DFT results

amorphous SiO2 on (-201) β-Ga2O3, mean line of the regular O atoms inside the β-Ga2O3 in a stack
functional: PBEsol ΔSCF on HSE06 geometries
remark: one small model of the interface
core-level O 1s binding energy (from the valence band maximum of β-Ga2O3, calibrated to one measured line): 529.00 eV

single Ru adatom on 2 ML pseudomorphic Cu/Ru(0001)
functional: RPBE
remark: the same calculation in r2SCAN+rVV10 missed its lab check on metal adatoms; the adatom is metastable, as it's lower once it enters or rearranges the surface; the added element's arrangement is assumed
E_ads (vs. isolated atom, negative = bound): -2.836 eV

(0001)-oriented β-Si3N4 with surface concentrations of 6.0 × 10¹⁴ NH2/cm² and 6.0 × 10¹⁴ NH/cm², Si atom (in C3H7Cl2Si; bonded to C and 2 Cl, and to N of the surface) of the adsorbed product of the step N-H* + Si(nPr)Cl3 → N-Si(nPr)Cl2* + HCl, adsorbate coverage of 0.67 per nm²
functional: PBEsol ΔSCF on r²SCAN+rVV10 geometries
remark: its lab check passed, but had no case like this; the product may have lower forms
EB(Si 2p3/2) (adsorbate-free surface E_vac = 0, calibrated to one experimental line): 106.18 eV
ΔBE(Si 2p3/2) vs. the substrate peak: 1.63 eV

B3 AlP, Zn_Al defect, charge -1, defect conc. 1E20 cm-3, w/o free-carrier scattering
functional: PBEsol (partly with r²SCAN force constants) + T-matrix and Boltzmann transport
remark: the same calculation in r2SCAN missed its lab check on dopants that give free carriers
LTC at 300 K with the defect modelled solely by its mass difference ΔM: 56.2 W/(m K)

gas-phase ion-pair formation e⁻ + Ti(NEtMe)2 → Ti(NEtMe)⁻ + NEtMe⁺ (rearranged) + e⁻
functional: PBE0-D3(BJ)//ωB97X-D3(BJ)
remark: not checked against measurements
thermochemical threshold Eth(0 K): 8.18 eV

GaInO4Zn (space group P2/m, no. 10), V_Zn defect, ordered-cation model, ground-state structure for each q
functional: HSE06
remark: not checked against measurements
ΔE_form at ε_vol = -1.5% (hydrostatic), q = -2, EF at VBM: -33 meV
ΔE_form at ε_vol = +1.5% (hydrostatic), q = -2, EF at VBM: 6 meV
ΔE_form (-2% biaxial strain, (001) plane, q = -2, EF at VBM): 249 meV
ΔE_form (+2% biaxial strain, (001) plane, q = -2, EF at VBM): -325 meV
change in defect formation energy at -1% strain under uniaxial stress along [100], charge state -2, Fermi level at the VBM: 38 meV
change in defect formation energy at +1% strain under uniaxial stress along [100], charge state -2, Fermi level at the VBM: -40 meV

BaGa4 (space group I4/mmm), r2SCAN structure
functional: r²SCAN + spin-orbit coupling + Boltzmann transport with a constant relaxation time
remark: the same calculation in r2SCAN missed its lab check on Hall coefficients for a constant mean free path; the mean Hall coefficient's sign depends on the scattering that is assumed
ordinary Hall coefficient R0 at 295 K in a weak field parallel to a (negative for electron-like carriers): 2.92 ×10⁻¹⁰ m³/C
ordinary Hall coefficient R0 in the low-field limit (T = 295 K, H ∥ c, negative for electrons): -0.117 ×10⁻¹⁰ m³/C
directionally averaged low-field Hall coefficient R0 at T = 295 K: 1.91 ×10⁻¹⁰ m³/C

bulk self-diffusion of molybdenum
functional: rev-vdW-DF2
remark: the same calculation in r2SCAN missed its lab check
formation energy of a Mo vacancy, E_f^vac: 2.86 eV
SIA formation energy of Mo: 7.53 eV

Sn(NEtMe)4 adsorbed on hydroxylated α-Al2O3(0001), with 15.3 bridging OH per nm², associative (non-dissociative) adsorption at 0.73 nm⁻²
functional: r²SCAN+rVV10
remark: not checked against measurements
adsorption energy E_ads (negative = exothermic): -1.11 eV

a-In–Ga–Zn–O with cation ratio In:Ga:Zn = 10:1:1, metal with a share of the trapped electrons at an O vacancy holding one H (charge -1; with two electrons trapped on metals)
functional: LAK on r²SCAN geometries
remark: such values missed their lab check, which had only other elements; a learned potential made the glass; most sites may ionize in a larger cell; some sites include a lasting rearrangement of the glass; most sites are probably less stable than at charge +1
average absolute ¹¹⁵In quadrupole coupling constant C_Q over 11 sites occupied by In: 246 MHz
¹¹⁵In nuclear quadrupole coupling constant C_Q (absolute value, minimum over 11 indium sites): 95 MHz
magnitude of the ¹¹⁵In NQCC C_Q, highest of 11 In-occupied sites: 473 MHz
1σ variation over 11 In sites in the unsigned ¹¹⁵In NMR quadrupolar coupling C_Q: 106 MHz
¹¹⁵In NMR quadrupolar coupling magnitude abs(C_Q), averaged over the 3 sites with 3 In–O bonds each: 147 MHz
¹¹⁵In NMR quadrupolar coupling magnitude abs(C_Q), averaged over the 6 sites with 4 In–O bonds each: 266 MHz

amorphous SiO2 with 4.1 OH per nm², reaction O-H* + HfI4 → O-HfI3* + HI at a full inhibitor layer of trimethoxy(propyl)silane (bound by Si(nPr)(OMe)3 + H* → SiC5H13O2* + CH4O; 2.8 per nm²), less one molecule per cell,, 1.45 nm² cell, gas at 10 Pa
functional: transition-state theory on optB88-vdW//r²SCAN+rVV10
remark: not checked against measurements; one patch of a glass that a learned potential made; the slab has a lower form; with estimated vibrations
Arrhenius parameter Ea for the rate constant from the adsorbed state at 250 °C: 0.59 eV
log k (base 10, k in s⁻¹) for the surface reaction from the adsorbed state at 250 °C: 7.5
log10(k_rev/s⁻¹) at 250 °C: 8.8
log10 of the first-order rate constant for desorption of the gaseous product in s⁻¹ at 250 °C: 12.2
log10 of the reaction probability per impingement at T = 250 °C: 0.0

CH3CH2CH2CH3 surface species on tetragonal MoSi2(110) with Mo and Si in the outermost layer
functional: rev-vdW-DF2
maximum C-C bond length within the adsorbate: 1.53 angstrom

ScSi (space group Cmcm, no. 63), stoichiometric composition
functional: r²SCAN + transition-state theory with r²SCAN vibrations
remark: this method missed its lab check on diffusion in compounds; a lower path may exist
local Arrhenius slope at 300 °C, as an activation energy, of the net-transport (not tracer) diffusivity of Si in the a direction: 4.82 eV
log10 of the mass-transport (non-tracer) diffusion coefficient of Si along the a axis in cm²/s at 100 °C: -64.4
log10 of the mass-transport (non-tracer) diffusion coefficient of Si along the a axis in cm²/s at 300 °C: -41.7
log10 of the mass-transport (non-tracer) diffusion coefficient of Si along the a axis in cm²/s at 400 °C: -35.4
D0 of Si along the a axis for net transport (not tracer diffusion): 6 cm²/s
ΔV* for Si diffusion ∥ a (net transport, not tracer): 0.33 atomic volumes

amorphous InGaO_x (In/Ga = 1/1), H atom (of a hydroxyl; nearest O at 1.002 and 1.57 Å; its O has Ga at 1.90 Å (which has 4 O), Ga at 1.90 Å (4 O)) at an O vacancy holding two H (charge +2; as one H on metal and a hydroxyl; the missing O was bonded to 1 In and 2 Ga; nearest metals In at 2.0 Å, Ga at 2.2 Å, Ga at 2.2 Å, Ga at 3.2 Å and In at 3.3 Å)
functional: HSE06 on r²SCAN geometries
remark: such values missed their lab check, which had only other elements; a learned potential made the glass; the structure isn't a minimum in HSE06
C_Q (e²qQ/h) of ²H: 0.191 MHz
η (EFG): 0.07

rutile TiO2 with 2 Dy_Ti and 1 V_O per 8-f.u. cell, lowest-energy ordering found, stress-free Imm2 structure, ideal rutile setting with a ≤ b, clamped single-domain response at 0 K
functional: LDA
remark: the same calculation in r2SCAN+rVV10 missed its lab check; undoped rutile TiO2 comes out much too soft
smallest principal component of the static permittivity tensor: 14.1
middle eigenvalue of the static dielectric tensor: 40.5
static relative permittivity εr (maximum principal value): 46.0

bare Si(100) in the p(2×2) buckled-dimer reconstruction, N atom (in C9H24HfN3; bonded to 2 C and Hf, and to Si of the surface) of the adsorbed product of the step Hf(NEtMe)4 → Hf(NEtMe)3* + NEtMe*, adsorbate coverage of 0.85 per nm²
functional: r²SCAN ΔSCF on r²SCAN+rVV10 geometries
remark: its lab check passed, but had no case like this; the product may have lower forms
EB(N 1s) (adsorbate-free surface E_vac = 0, calibrated to one experimental line): 404.41 eV

amorphous GaZnO_x (Ga/Zn = 2/1), O atom (bonded to 2 Ga and 1 Zn; 2.63 Å from the defect) at an O vacancy holding one H (charge -1; as H on metal; the missing O was bonded to 3 Ga; nearest metals Ga at 1.8 Å, Ga at 2.4 Å, Ga at 2.5 Å, Ga at 2.6 Å and Zn at 3.0 Å)
functional: LAK on r²SCAN geometries
remark: such values missed their lab check; a learned potential made the glass; metals trap two of the electrons, and in HSE06 such forms are almost never as stable as charge +1
nuclear quadrupole coupling constant C_Q of ¹⁷O: 4.60 MHz

gas-phase reaction Ru(C2H5)Cp(CO) + B(OH)(OSiH3)2 → RuH(OB(OSiH3)2)(C2H5)Cp(CO), second reactant: a molecular model of boron's hydroxyl; surface modeled: silica
functional: transition-state theory with Eckart tunneling on PBE0-D3(BJ)//ωB97X-D3(BJ)
remark: not checked against measurements
log10 of the high-pressure-limit rate constant (cm³ molecule⁻¹ s⁻¹) at 100 °C: -27.5
log10 of the high-pressure-limit rate constant (cm³ molecule⁻¹ s⁻¹) at 200 °C: -25.2
log10 of the high-pressure-limit rate constant (cm³ molecule⁻¹ s⁻¹) at 300 °C: -23.6
log10 of the high-pressure-limit rate constant (cm³ molecule⁻¹ s⁻¹) at 400 °C: -22.5

α-AlF3 (01-12) surface with one additional AlF3 unit on it, reaction Al* + F* + Sn(acac)2(g) → Al(acac)* + SnF(acac)(g) at the added Al atom (originally bonded to 5 F), 1.92 nm² supercell
functional: HSE06-D3(BJ)//r²SCAN+rVV10
remark: not checked against measurements; a state may be metastable
reaction energy of the ligand's uptake: -0.90 eV

a free-standing (-111) film of 5 cation layers cut from monoclinic (P21/c) ZrO2, with 4 H2O taken up on each face per 44 Å² cell
functional: r²SCAN+rVV10
remark: this method missed its lab check
surface energy per unit area (mean of both faces, relative to the crystal and free H2O at 0 K): -0.39 J m⁻²
E_ads per H2O on the clean slab (negative if exothermic): -1.216 eV

uncovered W(110) vs. NH2/NH-terminated amorphous Si3N4 (4.3 and 4.3 per nm² respectively), initial uptake of methoxo(methyl)bis(methylcyclopentadienyl)hafnium after the inhibitor trimethoxy(propyl)silane (100 Pa; a full layer wherever it stays), under 10 Pa of precursor
functional: transition-state theory on r²SCAN+rVV10 (no better than guessing on published processes)
remark: this method missed its lab check on sticking probabilities; first steps on ideal surfaces, not a film's selectivity; one patch of a glass that a learned potential made; the slab has a lower form; this approach missed its lab check on selectivity
log10 uptake rate on W(110) minus log10 uptake rate on Si3N4 at 150 °C: -8.0

O dangling bond (backed by one Si) near the interface of SiO2 on Si(001), 3.8 Å into the amorphous SiO2 from interface 1, total charge 0, reaction: O-H + H′2 → O-H′ + HH′
functional: RPBE
remark: one path at one site in one model; the same calculation in HSE06 missed its lab check
reverse reaction barrier: 2.79 eV

gas-phase reaction TiCl4(NH2Me) → TiCl4 + MeNH2
functional: a collision-limit estimate on ωB97M(2)//PBE0-D3(BJ)
remark: not checked against measurements
upper bound on log10(k∞/s⁻¹) at 200 °C: 9.1
upper bound on log10(k∞/s⁻¹) at 300 °C: 10.6
upper bound on log10(k∞/s⁻¹) at 400 °C: 11.7

the reaction Rh(MeCp)(chd)* → Rh(chd)* + (MeCp)* on Rh(111), chd: 1,3-cyclohexadiene
functional: r²SCAN+rVV10//rev-vdW-DF2
remark: this method puts whole depositions too far uphill; the slab's lower magnetic state isn't used
reaction energy with each species adsorbed separately: -2.26 eV

H-saturated 4H-SiC(11-20), reaction H* → H(g) (desorption of a radical) at a surface Si atom, 1.07 nm² supercell
functional: r²SCAN+rVV10
remark: not checked against measurements
calculated desorption energy: 3.91 eV

cubic diamond (C), Li_i defect, charge -1, defect conc. 1E20 cm-3, w/o free-carrier scattering
functional: PBEsol (partly with r²SCAN force constants) + T-matrix and Boltzmann transport
remark: the same calculation in r2SCAN missed its lab check on dopants that give free carriers; from a small supercell, whose images affect the defect strongly
κ_lat at 300 K with defect-induced IFC changes alone (defect mass set to zero): 910 W/(m K)

Si–Si bond breaking by HCl attack on Si(SiH3)2(OH)-SiH3 in water (cluster model for Si), reactants plus 3 explicit H2O, preformed etchant complex conc. 1 M, direct non-adduct route
functional: LC-ωPBE-D3(BJ)/SMD//B3LYP-D4
remark: this method missed its lab check
ΔG of the reactant complex vs. separated reactants (25 °C): 12.9 kJ mol⁻¹
ΔGTS vs. isolated reactants (Si–Cl formation + Si–Si scission + 2 H transfers, T = 25 °C): 131.8 kJ mol⁻¹
ΔG(separated reactants → product complex) at 25 °C: -46.8 kJ mol⁻¹

a free-standing (100) film of 10 cation layers cut from rutile (P42/mnm) TiO2, bare
functional: r²SCAN+rVV10
remark: the same calculation in HSE06 missed its lab check; the k-mesh can miss a band edge
bulk-based ionization potential (IP) of the surface with higher E_vac: 7.75 eV
IP (bulk VBM, lower-vacuum-level side): 7.72 eV

gas-phase EI fragmentation FeOCl2 + e⁻ → [FeCl2]⁺ + O + 2e⁻
functional: r²SCAN-D4//ωB97X-D3(BJ)
remark: not checked against measurements; the double hybrid and the other functionals disagree
thermochemical threshold Eth(0 K): 12.85 eV

a-In–Ga–Zn–O with cation ratio In:Ga:Zn = 1:1:2, Ga atom (bonded to 4 O at 1.79 to 1.87 Å), quenched structure 1, no defects
functional: r²SCAN with semicore states
remark: such values missed their lab check; a learned potential made the glass
C_Q(⁷¹Ga): 17.2 MHz

CO adsorption complex on Si0.5Ge0.5(100)-(2x1) at an chlorine coverage of one atom per dimer atom, associative (non-dissociative) adsorption at 0.82 nm⁻²
functional: HSE06-D3//r²SCAN+rVV10
remark: not checked against measurements; one random arrangement of the alloy
adsorption energy E_ads (negative = exothermic): -0.12 eV

gas-phase dissociation TaCl3(NMe2) → TaCl2(NMe2) + Cl
functional: B2GP-PLYP-D3(BJ)//ωB97X-D3(BJ)
remark: not checked against measurements; a ground state's spin is unsure
BDE(0 K): 4.65 eV